{"compound": "amorphous In-Ga-Zn oxide (In:Ga:Zn = 1:3:2)", "system": "O atom (bonded to 1 In, 2 Ga and 1 Zn; 3.82 Å from the defect) at interstitial H (charge +1; as a hydroxyl; nearest metals Ga at 2.4 Å, Zn at 2.6 Å, In at 2.6 Å, Ga at 2.7 Å and Zn at 2.9 Å)", "method": "DFT (r2SCAN)", "remark": "not checked against measurements; a learned potential made the glass; without the cell's charged background, about 0.2 eV higher per unit of positive charge; with the core hole its sign may differ", "O 1s XPS binding energy shift (initial-state approximation) referenced to the mean of all O sites in the defect-free film [eV]": 0.33, "initial-state O 1s core-level binding energy shift relative to the same atom in the defect-free structure [eV]": 0.07}
{"compound": "amorphous InGaZnO4 of low density (5.53 g/cm³)", "system": "O atom (bonded to 1 Ga and 2 Zn; 3.47 Å from the defect) at interstitial H (charge +1; as a hydroxyl; nearest metals In at 2.5 Å, Zn at 2.6 Å, Zn at 2.8 Å, Ga at 2.9 Å and Zn at 3.2 Å)", "method": "DFT (r2SCAN)", "remark": "not checked against measurements; a learned potential made the glass; without the cell's charged background, about 0.2 eV higher per unit of positive charge; with the core hole its sign may differ", "O 1s XPS binding energy shift (initial-state approximation) referenced to the mean of all O sites in the defect-free film [eV]": -0.12, "initial-state O 1s core-level binding energy shift relative to the same atom in the defect-free structure [eV]": -0.01}
{"compound": "amorphous phase of In-Ga-Zn-O with 1:1:2 cation stoichiometry", "system": "O atom (bonded to 4 In; 2.88 Å from the defect) at an O vacancy (charge 0; the missing O was bonded to 2 In and 2 Zn; nearest metals Zn at 1.7 Å, In at 2.0 Å, In at 2.1 Å, Zn at 2.4 Å and In at 3.2 Å)", "method": "DFT (r2SCAN)", "remark": "not checked against measurements; a learned potential made the glass; with the core hole its sign may differ", "O 1s XPS binding energy shift (initial-state approximation) referenced to the mean of all O sites in the defect-free film [eV]": -0.34, "initial-state O 1s core-level binding energy shift relative to the same atom in the defect-free structure [eV]": -0.01}
{"compound": "In-Zn-O in the amorphous phase (In:Zn at. ratio 1:3)", "system": "O atom (bonded to 4 Zn; 3.35 Å from the defect) at an O vacancy holding one H (charge +1; as H on metal; the missing O was bonded to 1 In and 3 Zn; nearest metals Zn at 1.7 Å, In at 2.1 Å, Zn at 2.2 Å, Zn at 2.5 Å and Zn at 3.1 Å)", "method": "DFT (r2SCAN)", "remark": "not checked against measurements; a learned potential made the glass; without the cell's charged background, about 0.2 eV higher per unit of positive charge; with the core hole its sign may differ", "O 1s XPS binding energy shift (initial-state approximation) referenced to the mean of all O sites in the defect-free film [eV]": -0.02, "initial-state O 1s core-level binding energy shift relative to the same atom in the defect-free structure [eV]": -0.16}